Simulation summary

crystal; system; method; remark; result
Ba3Hf2O7 in the Ruddlesden-Popper structure; (001) film at +2% biaxial strain, space group Cmcm, the ideal Ruddlesden-Popper cell's axes a ≤ b, single domain at 0 K and fixed strain; DFT-LDA; "not checked against measurements; functionals give different space groups"; "mean static relative permittivity 51.5; static k value in the film thickness direction 19.8; static dielectric constant along a 67.4; static dielectric tensor component ε_bb 67.4; static relative permittivity along the c axis 19.8"
monoclinic (P21/c) HfO2 with Ga on 12.5% of the cation sites and Nb on 12.5% of the cation sites; stress-free, one quasi-random Hf24Ga4Nb4O64 cell; DFT-LDA; -; "one third of the trace of the static dielectric tensor at fixed strain 19.7; lowest principal static dielectric constant at constant strain 16.2; intermediate principal component of the static permittivity tensor (clamped) 20.5; largest eigenvalue of the static dielectric tensor at fixed strain 22.3"
P21/c-phase ZrO2 with 6.25% of cation sites Y, 3.12% of cation sites Si and 1.56% of O sites vacant to compensate charge; stress-free, one quasi-random Zr29Y2SiO63 cell; r²SCAN+rVV10; -; "one third of the trace of the static dielectric tensor at fixed strain 19.2; lowest principal static dielectric constant at constant strain 16.6; intermediate principal component of the static permittivity tensor (clamped) 19.3; largest eigenvalue of the static dielectric tensor at fixed strain 21.8"
perovskite SrTiO3 with 2 substitutional Gd_Sr and 1 V_Sr in 8 formula units; lowest arrangement found, stress-free, space group Pmm2, pseudocubic axes a ≤ b ≤ c, single domain at 0 K and fixed strain; r²SCAN+rVV10 with PBEsol's Born charges and ε∞; "this method missed its lab check; the cell is polar, so this may be a frozen ferroelectric's response; omits the quantum motion that keeps real SrTiO3 non-polar"; "mean static relative permittivity 67.5; static dielectric constant along a 86.4; static dielectric tensor component ε_bb 90.6; static relative permittivity along the c axis 25.6"
polar Pca2₁ phase of ZrO2 with 6.25 cat.% Ge; (001) film at +1% biaxial strain, one quasi-random Zr30Ge2O64 cell; GGA-PBEsol; not checked against measurements; "one third of the trace of the static dielectric tensor at fixed strain 29.2; static relative permittivity ε_r along the film normal at constant strain 32.2; one third of the trace of the optical dielectric tensor 5.45; ε_11^S (static, a = long axis) 22.0; static relative permittivity ε_r along the b axis at constant strain 33.4; polar-axis (c) static dielectric constant, strain-clamped 32.2"
monoclinic P21/c ZrO2 doped with 6.25% Ce on the cation sites; clamped to the polar phase's (111) plane at +2% biaxial strain, in its own lowest orientation, one quasi-random Zr30Ce2O64 cell; GGA-PBEsol; not checked against measurements; "one third of the trace of the static dielectric tensor at fixed strain 23.3; static relative permittivity perpendicular to the film plane, strain held fixed, long axis inclined about 55° and twofold axis about 55° to the normal, the normal within the obtuse monoclinic angle 23.9; one third of the trace of the optical dielectric tensor 5.64; lowest principal static dielectric constant at constant strain 19.8; intermediate principal component of the static permittivity tensor (clamped) 24.4; largest eigenvalue of the static dielectric tensor at fixed strain 25.6"
polar orthorhombic (Pca21) ZrO2 with In on 6.25% of the cation sites and compensating vacancies on 1.56% of the O sites; (111) film at -2% biaxial strain, one quasi-random Zr30In2O63 cell; GGA-PBEsol; not checked against measurements; "one third of the trace of the static dielectric tensor at fixed strain 25.2; static relative permittivity ε_r along the film normal at constant strain 26.4; one third of the trace of the optical dielectric tensor 5.46; ε_11^S (static, a = long axis) 21.1; static relative permittivity ε_r along the b axis at constant strain 26.2; polar-axis (c) static dielectric constant, strain-clamped 28.4"
polar orthorhombic (Pca21) Hf0.5Zr0.5O2 with Ga on 12.5% of the cation sites and Ta on 12.5% of the cation sites; stress-free, one quasi-random Hf12Zr12Ga4Ta4O64 cell; DFT-LDA; -; "one third of the trace of the static dielectric tensor at fixed strain 24.6; ε_11^S (static, a = long axis) 20.3; static relative permittivity ε_r along the b axis at constant strain 27.1; polar-axis (c) static dielectric constant, strain-clamped 26.4"
tetragonal (P42/nmc) HfO2:Gd with Gd at a cation-site fraction of 12.5% and compensating V_O at an O-site fraction of 3.12%; clamped to the polar phase's (111) plane at +2% biaxial strain, in its own lowest orientation, one quasi-random Hf28Gd4O62 cell; r²SCAN+rVV10; "this method missed its lab check; the tetragonal cell is distorted, and is tetragonal only on average"; "one third of the trace of the static dielectric tensor at fixed strain 32.4; static permittivity normal to the film at fixed strain, with its fourfold axis at about 55° to the film's normal 25.3; lowest principal static dielectric constant at constant strain 24.4; intermediate principal component of the static permittivity tensor (clamped) 31.5; largest eigenvalue of the static dielectric tensor at fixed strain 41.3"
a (100) superlattice of rutile TiO2 and GeO2; 2 and 2 cation planes in turn, stress-free, space group Pmn21, the ideal rutile cell's axes, single domain at 0 K and fixed strain; r²SCAN+rVV10 with PBEsol's Born charges and ε∞; "this method missed its lab check; undoped rutile TiO2 comes out much too soft"; "mean static relative permittivity 51.2; ε_⊥(ω = 0) normal to the layers 25.8; static dielectric constant along a 25.8; static dielectric tensor component ε_bb 31.3; static relative permittivity along the c axis 96.5"
t-HfO2 (space group P42/nmc) co-doped with 6.25% Al and 6.25% Sc on cation sites plus 3.12% compensating V_O per O site; stress-free, one quasi-random Hf28Al2Sc2O62 cell; DFT-LDA; "the same calculation in r2SCAN+rVV10 missed its lab check; the tetragonal cell is distorted, and is tetragonal only on average"; "one third of the trace of the static dielectric tensor at fixed strain 27.0; lowest principal static dielectric constant at constant strain 22.5; intermediate principal component of the static permittivity tensor (clamped) 26.7; largest eigenvalue of the static dielectric tensor at fixed strain 31.7"
anatase-phase TiO2 with 4 Sc substituted for Ti and 2 O atoms removed in a cell of 8 formula units; lowest arrangement found, stress-free, space group C2/m, the ideal anatase cell's axes a ≤ b, single domain at 0 K and fixed strain; DFT-LDA; "the same calculation in r2SCAN+rVV10 missed its lab check; the anatase cell is partly reconstructed"; "mean static relative permittivity 15.4; static dielectric constant along a 13.2; static dielectric tensor component ε_bb 15.9; static relative permittivity along the c axis 17.1"
Sr3Ti2O7 in the Ruddlesden-Popper structure; (001) film clamped to the lattice of SrVO3, space group Ccce, the ideal Ruddlesden-Popper cell's axes a ≤ b, single domain at 0 K and fixed strain; r²SCAN+rVV10 with PBEsol's Born charges and ε∞; this method missed its lab check; "mean static relative permittivity 53.7; static k value in the film thickness direction 34.1; static dielectric constant along a 63.6; static dielectric tensor component ε_bb 63.6; static relative permittivity along the c axis 34.1"
tetragonal (P42/nmc) ZrO2:Ba with Ba at a cation-site fraction of 6.25% and compensating V_O at an O-site fraction of 3.12%; clamped to the polar phase's (111) plane at 0% biaxial strain, in its own lowest orientation, one quasi-random Zr30Ba2O62 cell; r²SCAN+rVV10; "this method missed its lab check; the tetragonal cell is distorted, and is tetragonal only on average"; "one third of the trace of the static dielectric tensor at fixed strain 34.2; static permittivity normal to the film at fixed strain, with its fourfold axis at about 55° to the film's normal 29.3; lowest principal static dielectric constant at constant strain 25.2; intermediate principal component of the static permittivity tensor (clamped) 31.9; largest eigenvalue of the static dielectric tensor at fixed strain 45.5"
rutile TiO2–SnO2 with (001) superlattice ordering; 3 and 1 cation planes in turn, stress-free, space group Imma, the ideal rutile cell's axes a ≤ b, single domain at 0 K and fixed strain; DFT-LDA; "the same calculation in r2SCAN+rVV10 missed its lab check; undoped rutile TiO2 comes out much too soft"; "mean static relative permittivity 135; ε_⊥(ω = 0) normal to the layers 148; static dielectric constant along a 128; static dielectric tensor component ε_bb 128; static relative permittivity along the c axis 148"
Pca2₁ HfO2 with Sc on 6.25% and Nb on 6.25% of the cation sites; stress-free, one quasi-random Hf28Sc2Nb2O64 cell; GGA-PBEsol; -; "one third of the trace of the static dielectric tensor at fixed strain 23.4; ε_11^S (static, a = long axis) 20.9; static relative permittivity ε_r along the b axis at constant strain 25.9; polar-axis (c) static dielectric constant, strain-clamped 23.4"
HfO2 with the tetragonal P42/nmc structure; clamped to the polar phase's (101) plane at +3% biaxial strain, in its own lowest orientation; DFT-LDA; "the same calculation in r2SCAN+rVV10 missed its lab check; the tetragonal cell is distorted, and is tetragonal only on average"; "one third of the trace of the static dielectric tensor at fixed strain 26.2; static permittivity normal to the film at fixed strain, with its fourfold axis at about 45° to the film's normal 23.7; lowest principal static dielectric constant at constant strain 18.9; intermediate principal component of the static permittivity tensor (clamped) 27.2; largest eigenvalue of the static dielectric tensor at fixed strain 32.4"
tetragonal HfO2:Sn (P42/nmc, Sn at 6.25% of cations); clamped to the polar phase's (001) plane at -2% biaxial strain, in its own lowest orientation, one quasi-random Hf30Sn2O64 cell; DFT-LDA; "the same calculation in r2SCAN+rVV10 missed its lab check; the tetragonal cell is distorted, and is tetragonal only on average"; "one third of the trace of the static dielectric tensor at fixed strain 30.8; static relative permittivity perpendicular to the film (constant strain, fourfold axis normal to the film) 17.8; lowest principal static dielectric constant at constant strain 17.7; intermediate principal component of the static permittivity tensor (clamped) 36.2; largest eigenvalue of the static dielectric tensor at fixed strain 38.5"
monoclinic (P21/c) Hf0.5Zr0.5O2 with Ga on 12.5% of the cation sites and Nb on 12.5% of the cation sites; stress-free, one quasi-random Hf12Zr12Ga4Nb4O64 cell; DFT-LDA; -; "one third of the trace of the static dielectric tensor at fixed strain 20.4; lowest principal static dielectric constant at constant strain 16.9; intermediate principal component of the static permittivity tensor (clamped) 21.2; largest eigenvalue of the static dielectric tensor at fixed strain 23.0"
polar orthorhombic (Pca21) ZrO2 with Pb on 6.25% of the cation sites and compensating vacancies on 3.12% of the O sites; stress-free, one quasi-random Zr30Pb2O62 cell; HSE; -; "one third of the trace of the static dielectric tensor at fixed strain 26.0; ε_11^S (static, a = long axis) 23.0; static relative permittivity ε_r along the b axis at constant strain 26.6; polar-axis (c) static dielectric constant, strain-clamped 28.5"
ZrO2 with the monoclinic P21/c structure and dual cation substitution by Y (12.5%) and W (6.25%); stress-free, one quasi-random Zr26Y4W2O64 cell; GGA-PBEsol; -; "one third of the trace of the static dielectric tensor at fixed strain 21.7; lowest principal static dielectric constant at constant strain 17.3; intermediate principal component of the static permittivity tensor (clamped) 22.8; largest eigenvalue of the static dielectric tensor at fixed strain 25.0"
perovskite SrTiO3; (001) film clamped to the lattice of LaNiO3, space group I4cm, pseudocubic axes a ≤ b, single domain at 0 K and fixed strain; GGA-PBEsol; "the same calculation in r2SCAN+rVV10 missed its lab check; the cell is polar, so this may be a frozen ferroelectric's response; omits the quantum motion that keeps real SrTiO3 non-polar"; "mean static relative permittivity 80.2; static k value in the film thickness direction 44.0; static dielectric constant along a 98.3; static dielectric tensor component ε_bb 98.3; static relative permittivity along the c axis 44.0"
polar orthorhombic (Pca21) HfO2 with Ba on 6.25% of the cation sites and compensating vacancies on 3.12% of the O sites; (001) film at +2% biaxial strain, one quasi-random Hf30Ba2O62 cell; r²SCAN+rVV10; not checked against measurements; "one third of the trace of the static dielectric tensor at fixed strain 24.4; static relative permittivity ε_r along the film normal at constant strain 25.5; one third of the trace of the optical dielectric tensor 4.66; ε_11^S (static, a = long axis) 22.2; static relative permittivity ε_r along the b axis at constant strain 25.5; polar-axis (c) static dielectric constant, strain-clamped 25.5"
V:Hf0.5Zr0.5O2, tetragonal P42/nmc, 12.5% cation-site substitution with 3.12% cation-site vacancies as charge compensation; stress-free, one quasi-random Zr14Hf13V4O64 cell; HSE; "the same calculation in r2SCAN+rVV10 missed its lab check; the tetragonal cell is distorted, and is tetragonal only on average"; "one third of the trace of the static dielectric tensor at fixed strain 29.0; lowest principal static dielectric constant at constant strain 21.3; intermediate principal component of the static permittivity tensor (clamped) 30.1; largest eigenvalue of the static dielectric tensor at fixed strain 35.8"
P21/c-phase HfO2 with 6.25% of cation sites Y, 3.12% of cation sites Ti and 1.56% of O sites vacant to compensate charge; stress-free, one quasi-random Hf29Y2TiO63 cell; GGA-PBEsol; -; "one third of the trace of the static dielectric tensor at fixed strain 18.3; lowest principal static dielectric constant at constant strain 15.7; intermediate principal component of the static permittivity tensor (clamped) 18.7; largest eigenvalue of the static dielectric tensor at fixed strain 20.6"
tetragonal (P42/nmc) HfO2:Sc with Sc at a cation-site fraction of 12.5% and compensating V_O at an O-site fraction of 3.12%; clamped to the polar phase's (111) plane at -2% biaxial strain, in its own lowest orientation, one quasi-random Hf28Sc4O62 cell; GGA-PBEsol; "the same calculation in r2SCAN+rVV10 missed its lab check; the tetragonal cell is distorted, and is tetragonal only on average"; "one third of the trace of the static dielectric tensor at fixed strain 30.7; static permittivity normal to the film at fixed strain, with its fourfold axis at about 55° to the film's normal 35.8; lowest principal static dielectric constant at constant strain 22.0; intermediate principal component of the static permittivity tensor (clamped) 29.6; largest eigenvalue of the static dielectric tensor at fixed strain 40.6"
polar orthorhombic (Pca21) Hf0.5Zr0.5O2 with uncompensated vacancies on 1.56% of the O sites; (001) film at 0% biaxial strain, one quasi-random Hf16Zr16O63 cell; r²SCAN+rVV10; not checked against measurements; "one third of the trace of the static dielectric tensor at fixed strain 22.9; static relative permittivity ε_r along the film normal at constant strain 23.8; one third of the trace of the optical dielectric tensor 5.09; ε_11^S (static, a = long axis) 20.2; static relative permittivity ε_r along the b axis at constant strain 24.7; polar-axis (c) static dielectric constant, strain-clamped 23.8"
t-phase Hf0.5Zr0.5O2 (P42/nmc) doped with 12.5% Al (cation-site basis) and 6.25% F (anion-site basis); stress-free, one quasi-random Hf14Zr14Al4O60F4 cell; HSE; "the same calculation in r2SCAN+rVV10 missed its lab check; the tetragonal cell is distorted, and is tetragonal only on average"; "one third of the trace of the static dielectric tensor at fixed strain 30.9; lowest principal static dielectric constant at constant strain 18.1; intermediate principal component of the static permittivity tensor (clamped) 30.3; largest eigenvalue of the static dielectric tensor at fixed strain 44.4"
KTaO3 with the perovskite structure; (001) film at 0% biaxial strain, space group Pm-3m, pseudocubic axes a ≤ b, single domain at 0 K and fixed strain; r²SCAN+rVV10 with PBEsol's Born charges and ε∞; "this method missed its lab check; the soft mode is very sensitive to the pseudopotentials"; "mean static relative permittivity 223; static k value in the film thickness direction 218; static dielectric constant along a 225; static dielectric tensor component ε_bb 225; static relative permittivity along the c axis 218"
monoclinic P21/c ZrO2 with uncompensated V_O on 3.12% of the O sites; clamped to the polar phase's (001) plane at +2% biaxial strain, in its own lowest orientation, Zr32O62 cell; r²SCAN; not checked against measurements; "one third of the trace of the static dielectric tensor at fixed strain 20.3; static permittivity normal to the film at fixed strain, with its long axis in the film's plane and its twofold axis in the film's plane 23.0; one third of the trace of the optical dielectric tensor 5.43; lowest principal static dielectric constant at constant strain 17.0; intermediate principal component of the static permittivity tensor (clamped) 20.9; largest eigenvalue of the static dielectric tensor at fixed strain 23.0"
tetragonal (P42/nmc) Hf0.75Zr0.25O2; stress-free, one quasi-random Hf24Zr8O64 cell; GGA-PBEsol; "the same calculation in r2SCAN+rVV10 missed its lab check; functionals disagree widely"; "one third of the trace of the static dielectric tensor at fixed strain 72.9; lowest principal static dielectric constant at constant strain 18.4; intermediate principal component of the static permittivity tensor (clamped) 98.2; largest eigenvalue of the static dielectric tensor at fixed strain 102.2"
polar orthorhombic (Pca21) HfO2 with Ca on 3.12% of the cation sites and compensating vacancies on 1.56% of the O sites; (111) film at -1% biaxial strain, one quasi-random Hf31CaO63 cell; DFT-LDA; not checked against measurements; "one third of the trace of the static dielectric tensor at fixed strain 20.5; static relative permittivity ε_r along the film normal at constant strain 21.5; one third of the trace of the optical dielectric tensor 5.10; ε_11^S (static, a = long axis) 18.4; static relative permittivity ε_r along the b axis at constant strain 22.1; polar-axis (c) static dielectric constant, strain-clamped 21.1"